First-principles data

Compound  Symmetry  Method  Result
Al1 Cr1 S3  Pnma  r²SCAN  rms displacement of Al along the a axis at 298 K 0.103 angstrom; RMS atomic displacement (Al, b axis, 298 K) 0.087 angstrom; rms vibrational amplitude of aluminum in the c direction at 298 K 0.099 angstrom; rms displacement of Cr along the a axis at 298 K 0.088 angstrom; RMS atomic displacement (Cr, b axis, 298 K) 0.077 angstrom; rms vibrational amplitude of chromium in the c direction at 298 K 0.084 angstrom
lizardite (Mg3Si2O5(OH)4)  P31m  r²SCAN+rVV10  rms vibrational amplitude of oxygen in the c direction at 298 K 0.085 angstrom; u_rms of O perpendicular to c at 298 K 0.086 angstrom
In8 Ir1 La2  P4/mmm  r²SCAN  rms vibrational amplitude of lanthanum in the c direction at 298 K 0.080 angstrom; u_rms of La perpendicular to c at 298 K 0.077 angstrom; rms vibrational amplitude of iridium in the c direction at 298 K 0.088 angstrom; u_rms of Ir perpendicular to c at 298 K 0.075 angstrom; rms vibrational amplitude of indium in the c direction at 298 K 0.102 angstrom; u_rms of In perpendicular to c at 298 K 0.107 angstrom
InAlO3  R-3  r²SCAN  rms vibrational amplitude of indium in the c direction at 298 K 0.062 angstrom; u_rms of In perpendicular to c at 298 K 0.060 angstrom; rms vibrational amplitude of aluminum in the c direction at 298 K 0.062 angstrom; u_rms of Al perpendicular to c at 298 K 0.059 angstrom; rms vibrational amplitude of oxygen in the c direction at 298 K 0.070 angstrom; u_rms of O perpendicular to c at 298 K 0.065 angstrom
Li3Al(BO3)2  P-1  r²SCAN  rms displacement of B along the a axis at 298 K 0.073 angstrom; RMS atomic displacement (B, b axis, 298 K) 0.087 angstrom; rms vibrational amplitude of boron in the c direction at 298 K 0.083 angstrom; rms displacement of O along the a axis at 298 K 0.082 angstrom; RMS atomic displacement (O, b axis, 298 K) 0.104 angstrom; rms vibrational amplitude of oxygen in the c direction at 298 K 0.100 angstrom
Ca1 F6 Pt1  P-31c  r²SCAN  rms vibrational amplitude of calcium in the c direction at 298 K 0.106 angstrom; u_rms of Ca perpendicular to c at 298 K 0.123 angstrom; rms vibrational amplitude of platinum in the c direction at 298 K 0.090 angstrom; u_rms of Pt perpendicular to c at 298 K 0.106 angstrom; rms vibrational amplitude of fluorine in the c direction at 298 K 0.145 angstrom; u_rms of F perpendicular to c at 298 K 0.147 angstrom
Cr3Se3S  Cm  r²SCAN  rms displacement of Cr along the a axis at 298 K 0.079 angstrom; RMS atomic displacement (Cr, b axis, 298 K) 0.083 angstrom; rms vibrational amplitude of chromium in the c direction at 298 K 0.082 angstrom; rms displacement of Se along the a axis at 298 K 0.085 angstrom; RMS atomic displacement (Se, b axis, 298 K) 0.080 angstrom; rms vibrational amplitude of selenium in the c direction at 298 K 0.080 angstrom
monticellite (CaMgSiO4)  Pnma  r²SCAN  rms displacement of Si along the a axis at 298 K 0.069 angstrom; RMS atomic displacement (Si, b axis, 298 K) 0.067 angstrom; rms vibrational amplitude of silicon in the c direction at 298 K 0.058 angstrom; rms displacement of O along the a axis at 298 K 0.082 angstrom; RMS atomic displacement (O, b axis, 298 K) 0.078 angstrom; rms vibrational amplitude of oxygen in the c direction at 298 K 0.074 angstrom
MgHgS2  R3m  r²SCAN  rms vibrational amplitude of magnesium in the c direction at 298 K 0.130 angstrom; u_rms of Mg perpendicular to c at 298 K 0.127 angstrom; rms vibrational amplitude of mercury in the c direction at 298 K 0.169 angstrom; u_rms of Hg perpendicular to c at 298 K 0.183 angstrom; rms vibrational amplitude of sulfur in the c direction at 298 K 0.125 angstrom; u_rms of S perpendicular to c at 298 K 0.131 angstrom
CsICl2  R-3m  r²SCAN+rVV10  rms vibrational amplitude of cesium in the c direction at 298 K 0.180 angstrom; u_rms of Cs perpendicular to c at 298 K 0.171 angstrom; rms vibrational amplitude of iodine in the c direction at 298 K 0.146 angstrom; u_rms of I perpendicular to c at 298 K 0.146 angstrom; rms vibrational amplitude of chlorine in the c direction at 298 K 0.150 angstrom; u_rms of Cl perpendicular to c at 298 K 0.182 angstrom
TmCrO3  Pnma  r²SCAN+U  rms displacement of Tm along the a axis at 298 K 0.056 angstrom; RMS atomic displacement (Tm, b axis, 298 K) 0.066 angstrom; rms vibrational amplitude of thulium in the c direction at 298 K 0.063 angstrom; rms displacement of Cr along the a axis at 298 K 0.051 angstrom; RMS atomic displacement (Cr, b axis, 298 K) 0.052 angstrom; rms vibrational amplitude of chromium in the c direction at 298 K 0.053 angstrom
Sb3 Zn1 Zr5  P63/mcm  r²SCAN  rms vibrational amplitude of zirconium in the c direction at 298 K 0.069 angstrom; u_rms of Zr perpendicular to c at 298 K 0.069 angstrom; rms vibrational amplitude of zinc in the c direction at 298 K 0.085 angstrom; u_rms of Zn perpendicular to c at 298 K 0.075 angstrom; rms vibrational amplitude of antimony in the c direction at 298 K 0.074 angstrom; u_rms of Sb perpendicular to c at 298 K 0.067 angstrom
hexagonal LaBr3  P63/m  r²SCAN+rVV10  rms vibrational amplitude of lanthanum in the c direction at 298 K 0.094 angstrom; u_rms of La perpendicular to c at 298 K 0.108 angstrom; rms vibrational amplitude of bromine in the c direction at 298 K 0.114 angstrom; u_rms of Br perpendicular to c at 298 K 0.116 angstrom
Ge2 Mg1 Ni1 O6  C2/c  r²SCAN+U  rms displacement of Mg along the a axis at 298 K 0.085 angstrom; RMS atomic displacement (Mg, b axis, 298 K) 0.082 angstrom; rms vibrational amplitude of magnesium in the c direction at 298 K 0.079 angstrom; rms displacement of Ni along the a axis at 298 K 0.071 angstrom; RMS atomic displacement (Ni, b axis, 298 K) 0.072 angstrom; rms vibrational amplitude of nickel in the c direction at 298 K 0.067 angstrom
Mo1 O6 Sb1 Sr1  P-31c  r²SCAN+U  rms vibrational amplitude of oxygen in the c direction at 298 K 0.099 angstrom; u_rms of O perpendicular to c at 298 K 0.097 angstrom
Na3As-type Li3P  -  r²SCAN  rms vibrational amplitude of lithium in the c direction at 298 K 0.148 angstrom; u_rms of Li perpendicular to c at 298 K 0.137 angstrom; rms vibrational amplitude of phosphorus in the c direction at 298 K 0.094 angstrom; u_rms of P perpendicular to c at 298 K 0.088 angstrom
Cu1 F1 O3 Sb1  P-1  r²SCAN  rms displacement of O along the a axis at 298 K 0.104 angstrom; RMS atomic displacement (O, b axis, 298 K) 0.095 angstrom; rms vibrational amplitude of oxygen in the c direction at 298 K 0.079 angstrom; rms displacement of F along the a axis at 298 K 0.105 angstrom; RMS atomic displacement (F, b axis, 298 K) 0.088 angstrom; rms vibrational amplitude of fluorine in the c direction at 298 K 0.098 angstrom
FrGeCl3  R3m  r²SCAN+rVV10  rms vibrational amplitude of francium in the c direction at 298 K 0.188 angstrom; u_rms of Fr perpendicular to c at 298 K 0.184 angstrom; rms vibrational amplitude of germanium in the c direction at 298 K 0.134 angstrom; u_rms of Ge perpendicular to c at 298 K 0.137 angstrom; rms vibrational amplitude of chlorine in the c direction at 298 K 0.191 angstrom; u_rms of Cl perpendicular to c at 298 K 0.190 angstrom
Ge3 La1 Ti1  P63/mmc  r²SCAN  rms vibrational amplitude of lanthanum in the c direction at 298 K 0.083 angstrom; u_rms of La perpendicular to c at 298 K 0.077 angstrom; rms vibrational amplitude of titanium in the c direction at 298 K 0.066 angstrom; u_rms of Ti perpendicular to c at 298 K 0.068 angstrom; rms vibrational amplitude of germanium in the c direction at 298 K 0.086 angstrom; u_rms of Ge perpendicular to c at 298 K 0.073 angstrom
MgNiSiO4 olivine  -  r²SCAN+U  rms displacement of Si along the a axis at 298 K 0.062 angstrom; RMS atomic displacement (Si, b axis, 298 K) 0.061 angstrom; rms vibrational amplitude of silicon in the c direction at 298 K 0.052 angstrom; rms displacement of O along the a axis at 298 K 0.073 angstrom; RMS atomic displacement (O, b axis, 298 K) 0.071 angstrom; rms vibrational amplitude of oxygen in the c direction at 298 K 0.066 angstrom
Cu1 O8 V3  P-1  r²SCAN  rms displacement of O along the a axis at 298 K 0.093 angstrom; RMS atomic displacement (O, b axis, 298 K) 0.098 angstrom; rms vibrational amplitude of oxygen in the c direction at 298 K 0.106 angstrom
Ca1 Hf1 O12 S3  R3c  r²SCAN  rms vibrational amplitude of oxygen in the c direction at 298 K 0.160 angstrom; u_rms of O perpendicular to c at 298 K 0.162 angstrom
K1 Li1 Te1  P4/nmm  r²SCAN+rVV10  rms vibrational amplitude of potassium in the c direction at 298 K 0.154 angstrom; u_rms of K perpendicular to c at 298 K 0.145 angstrom; rms vibrational amplitude of lithium in the c direction at 298 K 0.151 angstrom; u_rms of Li perpendicular to c at 298 K 0.149 angstrom; rms vibrational amplitude of tellurium in the c direction at 298 K 0.130 angstrom; u_rms of Te perpendicular to c at 298 K 0.116 angstrom
CaMgGe2O6  C2/c  r²SCAN  rms displacement of Ge along the a axis at 298 K 0.067 angstrom; RMS atomic displacement (Ge, b axis, 298 K) 0.072 angstrom; rms vibrational amplitude of germanium in the c direction at 298 K 0.065 angstrom; rms displacement of O along the a axis at 298 K 0.088 angstrom; RMS atomic displacement (O, b axis, 298 K) 0.087 angstrom; rms vibrational amplitude of oxygen in the c direction at 298 K 0.082 angstrom